DFT results

ZrN [Fm-3m], free-standing 0.63 nm diameter [100] nanowire, 12 atoms per repeat, as Zr6N6, 300 K, current along the wire by RPBE on rescaled r2SCAN geometries (remark: not checked against measurements) → conductance in the ballistic limit 3.99 G₀, Sharvin conductance per unit cross section GSh/A 0.969 ×10¹⁵ S/m², conductance per unit cross section relative to bulk in the ballistic limit 0.940, electrical conductivity normalized to the bulk value for the same constant relaxation time 0.722
cubic RuAl [No. 221], freestanding 1.47-nm-diameter nanowire oriented along the [100] direction, 38-atom Al19Ru19 repeat unit, axial transport at 300 K by DFT (r2SCAN) (remark: not checked against measurements; magnetic here, unlike the bulk, perhaps spuriously; functionals differ widely on its moments; the k-mesh may miscount a channel) → conductance in the ballistic limit (Fermi energy shifted by -0.2 eV) 22.8 G₀, conductance in the ballistic limit (Fermi energy shifted by -0.1 eV) 21.8 G₀, conductance in the ballistic limit (Fermi energy shifted by +0.1 eV) 19.2 G₀, conductance in the ballistic limit (Fermi energy shifted by +0.2 eV) 18.9 G₀
hexagonal Os [No. 194], freestanding 0.81-nm-diameter nanowire oriented along the [2-1-10] direction, 10-atom repeat unit, axial transport at 300 K by PBEsol + non-self-consistent spin-orbit coupling on rescaled r2SCAN geometries (remark: not checked against measurements; functionals differ widely on its moments; its moments gain little, and may vanish with more k-points) → conductance in the ballistic limit (Fermi energy shifted by -0.2 eV) 8.61 G₀, conductance in the ballistic limit (Fermi energy shifted by -0.1 eV) 9.13 G₀, conductance in the ballistic limit (Fermi energy shifted by +0.1 eV) 8.76 G₀, conductance in the ballistic limit (Fermi energy shifted by +0.2 eV) 8.88 G₀
Ag [Fm-3m], free-standing 1.32 nm diameter [110] nanowire, 23 atoms per repeat, 300 K, current along the wire by PBEsol + non-self-consistent spin-orbit coupling on rescaled r2SCAN geometries (remark: not checked against measurements) → conductance in the ballistic limit 16.0 G₀, Sharvin conductance per unit cross section GSh/A 0.928 ×10¹⁵ S/m², conductance per unit cross section relative to bulk in the ballistic limit 1.00, electrical conductivity normalized to the bulk value for the same constant relaxation time 0.878
cubic Rh [No. 225], freestanding 0.64-nm-diameter nanowire oriented along the [100] direction, 9-atom repeat unit, axial transport at 300 K by DFT (r2SCAN) (remark: not checked against measurements; magnetic here, unlike the bulk, perhaps spuriously; functionals differ widely on its moments) → conductance in the ballistic limit (Fermi energy shifted by -0.2 eV) 5.86 G₀, conductance in the ballistic limit (Fermi energy shifted by -0.1 eV) 6.14 G₀, conductance in the ballistic limit (Fermi energy shifted by +0.1 eV) 6.73 G₀, conductance in the ballistic limit (Fermi energy shifted by +0.2 eV) 6.32 G₀
PtSi [Pnma], free-standing 0.86 nm diameter [010] nanowire, 14 atoms per repeat, as Pt7Si7, 300 K, current along the wire by PBEsol on rescaled r2SCAN geometries (remark: not checked against measurements; partly reconstructed from the ideal cut) → conductance in the ballistic limit 3.29 G₀, Sharvin conductance per unit cross section GSh/A 0.440 ×10¹⁵ S/m², conductance per unit cross section relative to bulk in the ballistic limit 1.01, electrical conductivity normalized to the bulk value for the same constant relaxation time 0.607
cubic PtAl [No. 198], freestanding 0.59-nm-diameter nanowire oriented along the [111] direction, 16-atom Al8Pt8 repeat unit, axial transport at 300 K by DFT (r2SCAN) (remark: not checked against measurements; partly reconstructed from the ideal cut) → conductance in the ballistic limit 0.960 G₀, Sharvin conductance per unit cross section GSh/A 0.271 ×10¹⁵ S/m², conductance per unit cross section relative to bulk in the ballistic limit 1.34, electrical conductivity normalized to the bulk value for the same constant relaxation time 0.620
cubic Ta [No. 229], freestanding 1.73-nm-diameter nanowire oriented along the [111] direction, 37-atom repeat unit, axial transport at 300 K by DFT (r2SCAN) (remark: not checked against measurements; magnetic here, unlike the bulk, perhaps spuriously; functionals differ widely on its moments; its moments gain little, and may vanish with more k-points; the k-mesh may miscount a channel) → conductance in the ballistic limit (Fermi energy shifted by -0.2 eV) 21.8 G₀, conductance in the ballistic limit (Fermi energy shifted by -0.1 eV) 21.6 G₀, conductance in the ballistic limit (Fermi energy shifted by +0.1 eV) 19.4 G₀, conductance in the ballistic limit (Fermi energy shifted by +0.2 eV) 19.4 G₀
RhAl [Pm-3m], free-standing 0.98 nm diameter [110] nanowire, 24 atoms per repeat, as Al12Rh12, 300 K, current along the wire by PBEsol + non-self-consistent spin-orbit coupling on rescaled r2SCAN geometries (remark: not checked against measurements) → conductance in the ballistic limit (Fermi energy shifted by -0.2 eV) 5.05 G₀, conductance in the ballistic limit (Fermi energy shifted by -0.1 eV) 5.94 G₀, conductance in the ballistic limit (Fermi energy shifted by +0.1 eV) 5.44 G₀, conductance in the ballistic limit (Fermi energy shifted by +0.2 eV) 7.02 G₀
MoSi2 [I4/mmm], free-standing 0.56 nm diameter [100] nanowire, 6 atoms per repeat, as Mo2Si4, 300 K, current along the wire by RPBE on rescaled r2SCAN geometries (remark: not checked against measurements; partly reconstructed from the ideal cut; gapped, so only thermal carriers conduct and the value is very unsure) → conductance in the ballistic limit 1.07 G₀, Sharvin conductance per unit cross section GSh/A 0.326 ×10¹⁵ S/m², conductance per unit cross section relative to bulk in the ballistic limit 2.93, electrical conductivity normalized to the bulk value for the same constant relaxation time 1.94
cubic IrAl [No. 221], freestanding 0.57-nm-diameter nanowire oriented along the [110] direction, 8-atom Al4Ir4 repeat unit, axial transport at 300 K by RPBE on rescaled r2SCAN geometries (remark: not checked against measurements; gapped, so only thermal carriers conduct and the value is very unsure) → conductance in the ballistic limit 0.154 G₀, Sharvin conductance per unit cross section GSh/A 0.0460 ×10¹⁵ S/m², conductance per unit cross section relative to bulk in the ballistic limit 0.143, electrical conductivity normalized to the bulk value for the same constant relaxation time 0.0322
Mo2N [I41/amd], free-standing 0.59 nm diameter [001] nanowire, 18 atoms per repeat, as Mo12N6, 300 K, current along the wire by RPBE on rescaled r2SCAN geometries (remark: not checked against measurements) → conductance in the ballistic limit (Fermi energy shifted by -0.2 eV) 2.07 G₀, conductance in the ballistic limit (Fermi energy shifted by -0.1 eV) 1.33 G₀, conductance in the ballistic limit (Fermi energy shifted by +0.1 eV) 0.944 G₀, conductance in the ballistic limit (Fermi energy shifted by +0.2 eV) 2.02 G₀
tetragonal CuAl2 [No. 140], freestanding 0.8-nm-diameter nanowire oriented along the [110] direction, 30-atom Al20Cu10 repeat unit, axial transport at 300 K by DFT (r2SCAN) (remark: not checked against measurements) → conductance in the ballistic limit (Fermi energy shifted by -0.2 eV) 3.20 G₀, conductance in the ballistic limit (Fermi energy shifted by -0.1 eV) 4.20 G₀, conductance in the ballistic limit (Fermi energy shifted by +0.1 eV) 2.42 G₀, conductance in the ballistic limit (Fermi energy shifted by +0.2 eV) 2.27 G₀
cubic CoAl [No. 221], freestanding 1.74-nm-diameter nanowire oriented along the [100] direction, 60-atom Al30Co30 repeat unit, axial transport at 300 K by RPBE on rescaled PBEsol geometries (remark: not checked against measurements; the k-mesh may miscount a channel; another spin state competes) → conductance in the ballistic limit (Fermi energy shifted by -0.2 eV) 22.2 G₀, conductance in the ballistic limit (Fermi energy shifted by -0.1 eV) 18.9 G₀, conductance in the ballistic limit (Fermi energy shifted by +0.1 eV) 18.1 G₀, conductance in the ballistic limit (Fermi energy shifted by +0.2 eV) 18.1 G₀
cubic TiN [No. 225], freestanding 0.49-nm-diameter nanowire oriented along the [110] direction, 6-atom Ti3N3 repeat unit, axial transport at 300 K by PBEsol on rescaled r2SCAN geometries (remark: not checked against measurements; very sensitive to the Fermi level) → conductance in the ballistic limit 1.22 G₀, Sharvin conductance per unit cross section GSh/A 0.505 ×10¹⁵ S/m², conductance per unit cross section relative to bulk in the ballistic limit 0.398, electrical conductivity normalized to the bulk value for the same constant relaxation time 0.165, percentage of ballistic conductance carried by majority-spin electrons 50 %
Nb [Im-3m], free-standing 1.24 nm diameter [111] nanowire, 19 atoms per repeat, 300 K, current along the wire by PBEsol + non-self-consistent spin-orbit coupling on rescaled r2SCAN geometries (remark: not checked against measurements; functionals differ widely on its moments) → conductance in the ballistic limit 14.9 G₀, Sharvin conductance per unit cross section GSh/A 0.974 ×10¹⁵ S/m², conductance per unit cross section relative to bulk in the ballistic limit 0.508, electrical conductivity normalized to the bulk value for the same constant relaxation time 0.311